Calculations on a Clᵢ center in tetragonal perovskite PbTiO₃ with DD-RSH-CAM (remark: the guest may have taken a host atom's site) yield a distance from the Cl atom to its nearest neighbour, Ti (charge +3) of 2.45 Å.